Calculated properties

Crystal  Case  Method  Remark  Result
α-Ga2O3 (R-3c) with Al on 6.25% of the Ga sites (2.6×10²¹ cm⁻³)  periodic array of neutral dopants, at the undoped r2SCAN lattice, no spin-orbit coupling  r2SCAN  not checked against measurements  number of free carriers per dopant in the host's bands 0.00
H scission step SiH2OC(CH3)(CHC(CH3)(O))* → SiHOC(CH3)(CHC(CH3)(O))* + H* on the (100) facet of Ir  -  harmonic transition-state theory on optB88-vdW//rev-vdW-DF2  the same calculation in rev-vdW-DF2 missed its lab check on barriers; the saddle is mainly another motion than the bond's breaking  log10 of the forward rate constant in s⁻¹ (200 °C) 10.8; log10 of the forward rate constant in s⁻¹ (300 °C) 11.2; log10 of the forward rate constant in s⁻¹ (400 °C) 11.5; log10 of the backward rate constant in s⁻¹ (300 °C, per site at unit coverages) 1.3
adsorbed SiH3SiH2 on the silicon-terminated (10-12) surface of NbSi2 already bearing 7.8 CH3 per square nanometer  1.53 nm² cell  rev-vdW-DF2  the surface itself rearranges; the layer rearranges into a higher form than its reference, and a lower one may exist; may include a further rebuilding of the surface  shortest bond from adsorbate Si to surface Nb 2.62 Å; shortest bond from adsorbate Si to surface Si 2.69 Å; shortest bond from adsorbate H to surface Nb 1.89 Å; longest Si-H bond length within the adsorbate 1.70 Å; Si-Si bond length within the adsorbate 2.40 Å
interstitial O near the interface of orthorhombic HfO2(100) on amorphous SiO2  0.1 Å into the orthorhombic HfO2 from interface 1, bonded to 4 Hf at charge +1, bonded to 3 Hf at charge -2  r2SCAN  one site in one model; the defect moves or rebonds away from this site; its depth differs with its charge; the same calculation in HSE06 missed its lab check  transition level above valence band of orthorhombic HfO2 (0/-2) 1.79 eV
indium gallium oxide (amorphous, 1 In per 1 Ga)  O atom (bonded to 1 In and 2 Ga; 2.89 Å from the defect) at an O vacancy holding one H (charge +1; as H on metal; the missing O was bonded to 1 In and 2 Ga; nearest metals Ga at 1.9 Å, In at 2.2 Å, Ga at 2.4 Å, Ga at 2.9 Å and Ga at 3.5 Å)  HSE06 on r2SCAN geometries  such values missed their lab check; a learned potential made the glass  quadrupole coupling C_Q of ¹⁷O 6.34 MHz
diffusion of the pair of substitutional Cl and a vacancy on Ir sites along the Σ3 (112)[1-10] symmetric tilt grain boundary in CsCl-type IrAl  -  r2SCAN  not checked against measurements; a lower path may exist  migration barrier (along [1-10]) 5.14 eV
rearranged model of OH-containing a-Al2O3 with HCl adsorbed at an areal density of 1.8 nm⁻²  reaction HCl(g) → HCl(surface, split or whole), 1.11 nm² cell  RPBE//r2SCAN+rVV10  not checked against measurements; a rebuilt layer, which a real surface needn't reach; one patch of a glass that a learned potential made  mean reaction energy (from 0.9 per nm² up to this coverage) -0.47 eV
gaseous MoCpCl(CO)2  name: dicarbonylchloro(cyclopentadienyl)molybdenum  binary-encounter-Bethe (BEB) theory on G0W0 levels//ωB97X-D3(BJ)  not checked against measurements; a ground state's spin is unsure  electron-impact ionization rate coefficient (Maxwellian electrons, kT = 2 eV) 1.2e-15 m³/s; electron-impact ionization rate coefficient (Maxwellian electrons, kT = 3 eV) 7.4e-15 m³/s; electron-impact ionization rate coefficient (Maxwellian electrons, kT = 5 eV) 4.1e-14 m³/s; electron-impact ionization rate coefficient (Maxwellian electrons, kT = 10 eV) 1.9e-13 m³/s
amorphous Al2O3 capacitor with TaN(001) electrodes  Al atom (bonded to 3 O at 1.74 to 2.04 Å and 1 N at 1.89 Å; 2.0 Å into the amorphous Al2O3 from the electrode's outer plane) in a stack  r2SCAN ΔSCF  atoms' shifts narrowly missed their lab check; one small model of the interface; the stack has a lower, rebuilt form; the shift's zero is unsure by a few tenths of an eV; the frozen core made Al's shifts 12% off in test molecules  core-level Al 2p binding-energy shift (relative to the mean line 3 to 5.5 Å from the metal in the amorphous Al2O3) -0.87 eV
θ-CuAl2(001) (Al-terminated)/α-quartz SiO2(0001) (O-terminated) CSL interface with Ni in place of Al  most stable site, one solute atom per 1.08 nm², matched at 3:5 surface cells, rotated by 15°, SiO2 strained by 3.5% and -0.4%  r2SCAN  an idealized interface, with no sites tried inside the SiO2; the partner has distorted  shortest Ni-Al distance from the solute 2.30 Å; shortest Ni-Cu distance from the solute 2.65 Å; Voronoi volume of the Ni solute 13.6 Å³
an extra O atom in amorphous Ti42Si8N50  in one cell, at the highest saddle of the easiest endless path, with nearby atoms Ti 2.01, Si 2.02, Ti 2.03 Å away, without zero-point energy  r2SCAN  not checked against measurements; a most stable site has a host atom moved to another place, and a lower one may have been missed; for H in metallic glasses such barriers are mostly above the measured ones; a learned potential made the glass  activation energy of diffusion 2.53 eV
bare Al(111) surface  band of the umbrella of CH3 bonded to Si (3 modes per cell) at the reacting site after the step SiMe3(NMe2) → SiMe3* + NMe2*, 1.1 nm² cell  PBEsol  not checked against measurements; the product may have lower forms  infrared intensity (per cell, field normal to the surface) 1.4 km/mol